Computed values

crystal & symmetry & functional & remark & net magnetic moment [μB/atom] \\
\hline
ordered Cd₀.₅Zn₀.₅As₂ & #76 & r2SCAN+rVV10 & - & 0.0 \\
MgAgAs-type LuPtSb & - & r2SCAN+rVV10 & - & 0.0 \\
Li2MgBi & Fm-3m & r2SCAN+rVV10 & - & 0.0 \\
Na₆O(PO₄)Cl & #216 & r2SCAN+rVV10 & - & 0.0 \\
(NO)(PF6) & P1 & HSE06+D3 & - & 0.0 \\
YScTe₂ & #164 & r²SCAN & - & 0.0 \\
KMg₃AlSi₃O₁₀(OH)₂ & #1 & r²SCAN & - & 0.0 \\
fluorite-type TmH₂ & - & GGA-PBEsol & 4f moments left out & 0.0 \\
chalcopyrite InGaP2 & I-42d & r²SCAN & - & 0.0 \\
Ti₂MoSi₂N₆ & #194 & r²SCAN & the magnetic order is undecided & 0.1 \\
m-GaTe & - & HSE06+D3 & - & 0.0 \\
La₂BeSiO₆ & #225 & r²SCAN & - & 0.0 \\